rev-vdW-DF2 gives Zr(NMe2)4 adsorbed on Ir(111), with a quarter layer of O in fcc hollows (2×2) (coverage 0.98 per nm², intact) a shortest interfacial Zr-Ir bond, adsorbate Zr to substrate Ir of 2.81 Å.

r2SCAN with HSE06 band edges gives As on O's site in ZrO2 [P42/nmc] (remark: such peaks were too low in GaN; this method missed its lab check on levels) an Eem (radiative h⁺ capture, initial charge -1) of 2.19 eV.

rev-vdW-DF2 predicts that S in place of one Si atom 2.6 Å below the Si-terminated MnP-type RhSi(011) surface (axes b < a < c) has a height h of S above the top atoms of the bare surface of -2.54 Å, a Δr(S) relative to the lattice site of 0.05 Å, a shortest S–Rh distance of 2.33 Å, a shortest S–Si distance of 2.75 Å, an AIM atomic charge q_S of -0.33 e and a max. host atom displacement of 0.14 Å.

rev-vdW-DF2//r2SCAN+rVV10 gives the reaction Ru(acac)2(CO)2 → Ru(acac)(CO)2* + acac* (Ru(acac)2(CO)2 = bis(acetylacetonato)dicarbonylruthenium) on clean (110) surface of tungsten (1.48 nm² supercell) (remark: r2SCAN+rVV10 missed its lab check on barriers; crowded by its periodic images; the saddle covers only part of the step) a transition-state energy relative to the separated reactants of -5.16 eV.

HISS gives an Ag interstitial defect in monoclinic HfO2 [P21/c, no. 14] (spin-polarized, total moment 0 μB at charge state +3 and 1 μB at charge state +2) (remark: the host also self-traps holes; such barriers missed their lab check, and real ones can be far lower) a classical hole trapping barrier from configuration-coordinate potential energy curves, defect charge +2 before capture of 0.02 eV and a Marcus barrier for hole capture in charge state +2 of 0.01 eV.

LAK on r2SCAN geometries gives an O atom (bonded to 3 In and 1 Zn; to 2 In and 2 Zn without the defect; 2.75 Å from the defect) at interstitial H (charge -1; as H on metal; nearest metals In at 1.8 Å, In at 2.0 Å, In at 2.9 Å, Zn at 3.0 Å and Zn at 3.0 Å) in amorphous oxide with a metal composition of In:Ga:Zn = 1:1:2 (remark: such values missed their lab check; a learned potential made the glass; usually not the lowest form at this charge; includes a lasting rearrangement of the glass) an oxygen-17 quadrupolar coupling C_Q of -2.79 MHz.

r²SCAN gives a freestanding 1.28 nm (100) film of NiSi [Pnma, no. 62] (20-atomic-layer slab, both surfaces Si-terminated, unrelaxed spacing of 0.87 Å to the subsurface Ni layer, T = 300 K, transport along [001]) (remark: not checked against measurements) a ballistic Landauer conductance per unit width at μ − EF = -0.2 eV of 6.38 G₀/nm, a ballistic Landauer conductance per unit width at μ − EF = -0.1 eV of 6.96 G₀/nm, a ballistic Landauer conductance per unit width at μ − EF = +0.1 eV of 5.38 G₀/nm and a ballistic Landauer conductance per unit width at μ − EF = +0.2 eV of 5.38 G₀/nm.

r2SCAN on r2SCAN+rVV10 geometries predicts that a surface Cu atom (bonded to 9 Cu, and to Br of the adsorbate; level with the adsorbate-free surface's top heavy atom; one of 3 alike) beside reacted BrF3 (split into Br (on Cu) and 3 × F (on Cu)) on pristine copper (111) substrate (adsorbate coverage of 1.14 per nm²) (remark: other products may be lower) has a ground-state partial charge on Cu from Bader analysis of 0.11 e, a q_Bader(Cu) with the core hole (hole charge included) of 0.61 e and a highest minus lowest initial-state Cu 2p3/2 core-level shift (CLS) among like atoms of 0.06 eV.

LC-ωPBE-D3(BJ)/SMD//B3LYP-D4 gives the aqueous cleavage of the Si-O bond of Si(CH=CH2)(OH)2-OSiH3 (a cluster model of a low-k film or a silane's monolayer) by H3PO4 (3 further explicit waters, etchant at 1 mol/L, associative path) (remark: this method missed its lab check; in ωB97M-V/SMD it lies below a neighboring minimum, so is no barrier from that side) a free energy at 25 °C of the third activated complex (cleavage of the Si-O bond) with the separated reactants taken as zero of 68.4 kJ mol⁻¹.

r²SCAN predicts that the asymmetric 52.2° grain boundary (3 -4 0)/(2 -11 10) (Σ75) in bcc Mo has a radius of the largest empty sphere, measured to the nearest nucleus of 2.23 Å.

HSE06 on r2SCAN+rVV10 geometries predicts that aluminum substituted on the hafnium site at the 180° domain wall on (010) in ferroelectric Pca2_1 HfO2 (tetragonal mode preserved across the wall, polar layers in registry, charge state -1, defect at (0, 0, 0) in the nonpolar parent cell, one defect per 53 Å² of wall) (remark: not checked against measurements; the wall slides freely from some places; uncorrected for its images' field, which can attract the wall) has a domain-wall binding energy of the defect (positive = bound) of 0.319 eV.

transition-state theory on optB88-vdW//r2SCAN+rVV10 predicts that the reaction O-[C3H9Si]* + Ru(EtCp)2 → O-Ru(EtCp)* + [C3H9Si]EtCp (Ru(EtCp)2 = bis(ethylcyclopentadienyl)ruthenium) at a full inhibitor layer of (dimethylamino)trimethylsilane (bound by SiMe3(NMe2) + H* → SiC3H9* + C2H7N; 3.4 per nm²), less one molecule per cell, on amorphous InGaZnO4 with 6.9 OH per 100 Å² of surface (1.16 nm² supercell, gas pressure 10 Pa) (remark: not checked against measurements; from a constrained structure, not a true saddle; one patch of a glass that a learned potential made; the final products' energy is unknown; the slab has a lower form; with estimated vibrations) has a log10 of the net rate per site in s⁻¹ at 150 °C, ignoring competing reactions of -58.6, a log10 of the net rate per site in s⁻¹ at 250 °C, ignoring competing reactions of -47.8 and a log10 of the net rate per site in s⁻¹ at 350 °C, ignoring competing reactions of -40.4.

LAK + Boltzmann transport with a constant mean free path gives CaNi2Ge2 [I4/mmm, no. 139] (after r2SCAN structural relaxation) (remark: the same calculation in r2SCAN missed its lab check) an ordinary RH at 295 K (H ∥ a, low-field limit, negative if electron-like) of 0.245 ×10⁻¹⁰ m³/C, a normal Hall coefficient at 295 K in a weak magnetic field parallel to c (negative for n-type conduction) of 0.926 ×10⁻¹⁰ m³/C and an ordinary Hall effect (OHE) coefficient averaged over orientations at 295 K (weak field, negative for electrons) of 0.472 ×10⁻¹⁰ m³/C.

transition-state theory on r2SCAN+rVV10 predicts that the reaction SiH2Cl* + H* → SiH2* + HCl(g) (elimination from an adsorbed fragment; the group's Cl leaves with the other site's H) at two neighbouring atoms of a step's edge (Si-SiH2Cl and Si-H) on Si(001)-(2×1) with SB steps lacking rebonded edge atoms and H passivation away from the reaction site (4.73 nm² surface cell) (remark: not checked against measurements; a lower path may exist; the products lie above the transition state) has a log10 of the rate constant in s⁻¹ at 400 °C of -8.7, a log10 of the rate constant in s⁻¹ at 600 °C of -3.7, a log10 of the rate constant in s⁻¹ at 800 °C of -0.6 and a log10 of the rate constant in s⁻¹ at 1000 °C of 1.5.

LAK + Boltzmann transport with a constant mean free path predicts that γ2-CoZn13 (structure relaxed with r2SCAN, axes chosen so that a > b > c) (remark: the same calculation in r2SCAN missed its lab check) has an ordinary Hall effect (OHE) coefficient averaged over orientations at 295 K (weak field, negative for electrons) of 2.68 ×10⁻¹⁰ m³/C.

PBE0-D3(BJ)/SMD//B3LYP-D4 gives the reaction H2O + [BF2(OH)2]⁻ → HF + [BF(OH)3]⁻ in aqueous solution (1 mol dm⁻³ in pure water, undissociated forms, no explicit solvent) (remark: ωB97M-V favors borates' fluorination far too much, to judge by measurements; the continuum hydrates HF too weakly) a ΔrG(25 °C) of 53.8 kJ mol⁻¹.

GGA-PBEsol predicts that tetragonal (P42/nmc) Hf0.5Zr0.5O2 with S on 6.25% of the anion sites (stress-free, one quasi-random Hf16Zr16O60S4 cell) (remark: not checked against measurements; the tetragonal cell is distorted, and is tetragonal only on average) has an orientationally averaged ε∞ of 5.73.

LAK on r2SCAN geometries predicts that a Ga atom (neighbours O at 1.82, 1.82, 1.89 and 1.92 Å; nearest metal Ga at 2.87 Å; 3.89 Å from the defect) at an O vacancy (charge +1; the missing O was bonded to 3 Ga; nearest metals Ga at 1.9 Å, Ga at 2.0 Å, Ga at 2.2 Å, Ga at 3.1 Å and Ga at 3.3 Å) in amorphous Ga2O3 (remark: a learned potential made the glass; this form is never the stable one in HSE06) has a site-projected s spin magnetisation (PAW sphere) of 0.003 electrons, a p-projected spin density integrated over the atomic PAW sphere of 0.003 electrons and an atomic d spin population ρd within the PAW radius of 0.001 electrons.

RPBE + transition-state theory with r2SCAN vibrations gives Ni2Si [Pnma, no. 62] (stoichiometric composition) (remark: the same calculation in r2SCAN missed its lab check on diffusion in compounds; a lower path may exist) a local Arrhenius slope −kB ∂ln D/∂(1/T) at 300 °C for net-transport, non-tracer D of whole formula units along a of 2.49 eV, a log10 Da of whole formula units (Da in cm²/s, net transport along a, not tracer) at 100 °C of -35.2, a log10 Da of whole formula units (Da in cm²/s, net transport along a, not tracer) at 300 °C of -23.5 and a log10 Da of whole formula units (Da in cm²/s, net transport along a, not tracer) at 400 °C of -20.2.

HSE gives O-deficient site (V_O) with added F close to the a-Al2O3/a-InGaZn4O7 interface (0.4 Å into the a-Al2O3 from interface 2) (remark: one site in one model; a nearby site is lower; a lower state of another sort isn't counted; includes a wider rearrangement of the stack; an unsure charge correction; a lower structure may be missing; not checked against measurements) a reaction energy of passivation with F2 as the atomic reservoir, EF at midgap of amorphous InGaZn4O7 (negative if exothermic) of -3.06 eV and a ΔE_pass for HF → passivated defect + 1/2 H2, EF at midgap of a-InGaZn4O7 (negative = exothermic) of -0.15 eV.

PBEsol + defect scattering theory gives an Au vacancy defect in AuAl [P21/m, no. 11] (Au 2e site, nearest neighbor Al at 2.59 Å, β = 92°) (remark: not checked against measurements) a direction-averaged residual resistivity per atomic percent in the dilute limit of 7.52 μΩ cm per at.%.

ωB97M-V//PBE0-D3(BJ) predicts that the gas-phase reaction AlH3(NEtMe2) + H2O → AlH2(OH)(NEtMe2) + H2 (remark: not checked against measurements; the barrier from the reactants' complex may be much higher) has a one-step activation enthalpy at 298 K relative to the separated reactants of 32.1 kJ mol⁻¹, an activation Gibbs energy ΔG‡ at 298 K and 1 bar for a single step, with separated reactants as the zero of energy of 78 kJ mol⁻¹, an activation Gibbs energy ΔG‡ at 500 K and 1 bar for a single step, with separated reactants as the zero of energy of 110 kJ mol⁻¹ and an activation Gibbs energy ΔG‡ at 700 K and 1 bar for a single step, with separated reactants as the zero of energy of 142 kJ mol⁻¹.

PW6B95-D3(BJ)//ωB97X-D3(BJ) gives the gas-phase abstraction MoCl5 + SiH3 → MoCl4 + SiH3Cl (remark: the same calculation in ωB97M-V missed its lab check on transition metals' reaction enthalpies) a ΔHr(T = 298 K) of -274.6 kJ mol⁻¹.

transition-state theory on rev-vdW-DF2//r2SCAN+rVV10 predicts that the reaction [C6H5N]H* + CoCp2 → [C6H5N]Co(C5H5)* + CpH (CoCp2 = bis(cyclopentadienyl)cobalt) at a full inhibitor layer of aniline (bound by aniline → C6H6N* + ½ H2; 2.0 per nm²), less one molecule per cell, on clean (0001) surface of cobalt (1.47 nm² supercell, gas pressure 10 Pa) (remark: not checked against measurements; a structure isn't fully relaxed; from a constrained structure, not a true saddle; the final products' energy is unknown; with estimated vibrations) has a log10 of the net rate per site in s⁻¹ at 150 °C, ignoring competing reactions of -23.6, a log10 of the net rate per site in s⁻¹ at 250 °C, ignoring competing reactions of -19.3 and a log10 of the net rate per site in s⁻¹ at 350 °C, ignoring competing reactions of -16.4.